Au$_2$AgIn [I$\bar{4}$m2, #119] by DFT-r2SCAN -> nearest neighbours (Au–Ag) 2.91 Å, nearest neighbours (Au–In) 2.91 Å
NiNpMoO$_6$ [P$\bar{3}$1c, #163] by r²SCAN+U -> volume 11.6 Å³/atom
Ga$_2$Te$_3$ [Cc, #9] by GW (G0W0 from r²SCAN) -> calculated band gap 1.59 eV [experiment: Ga2Te3 (defect zincblende, F-43m): band gap 1.35 eV]
LiPbCeBr$_6$ [P$\bar{3}$1c, #163] by r²SCAN+U -> distance to the next valence band of its spin 0.00 eV, distance to the valence top of the other spin 0.86 eV
Hf$_3$Se [I$\bar{4}$, #82] by DFT-r2SCAN -> calculated band gap with spin-orbit coupling 0.00 eV
K$_2$SmTbO$_4$ [P2/m, #10] by DFT-r2SCAN (remark: 4f levels left out) -> energy above hull 3 meV/atom, density 5.63 g/cm³
TiVSb [Pmmn, #59] by r²SCAN+SOC -> magnetic anisotropy constant 0.23 MJ/m³, magnetic anisotropy energy 0.079 meV per magnetic atom
La$_3$Zn$_4$Ga$_4$ [Immm, #71] by DFT-r2SCAN -> absorption of a small sphere in water (400 to 700 nm) 16 μm²/μm³, absorption of a small sphere in water (700 to 1350 nm) 6.7 μm²/μm³
Y5RhTe4 [I4/mmm] by r²SCAN+rVV10 -> states at the Fermi level per eV per atom of its element (Y 4d) 0.71, states at the Fermi level per eV per atom of its element (Rh 4d) 0.25, states at the Fermi level per eV per atom of its element (Te 5s) 0.005, states at the Fermi level per eV per atom of its element (Te 5p) 0.075
Ba$_2$Cu$_2$HfS$_5$ [C2/m, #12] by DFT-r2SCAN -> shear modulus 33.6 GPa, Young's modulus 84.9 GPa, Poisson ratio 0.26, density 5.53 g/cm³, hydrostatic bulk modulus 59.6 GPa, universal anisotropy index 0.48
C$_{13}$H$_{14}$Cl$_2$N$_2$Pb [P2$_1$/m, #11] by r²SCAN+rVV10 -> elastic constant (C44) 3.9 GPa, elastic constant (C55) 1.7 GPa, elastic constant (C66) 1.4 GPa, elastic constant (C15) -0.6 GPa, elastic constant (C25) -3.8 GPa, elastic constant (C35) 3.1 GPa
KNaHgTe$_2$ [I$\bar{4}$m2, #119] by r²SCAN+rVV10 -> mean Bader charge (K) 0.83 e, mean Bader charge (Na) 0.82 e, mean Bader charge (Hg) 0.00 e, mean Bader charge (Te) -0.83 e
ZnMn$_2$SnO$_6$ [R3, #146] by r²SCAN+U -> magnetic moment 0.80 μB/atom
KHPo [Pm] by r²SCAN+rVV10 -> states at Fermi level with spin-orbit coupling 0.35 per eV per atom
Ag [R$\bar{3}$m, #166] by DFT-r2SCAN -> electrons per atom (filled shells, Ag 4d) 9.9, band centre from the Fermi level (filled shells, Ag 4d) -4.74 eV
Sc$_5$Au$_3$ [P6$_3$/mcm, #193] by DFT-r2SCAN -> wavelength (dip in reflectance) 440 nm, reflectance (dip in reflectance) 42 %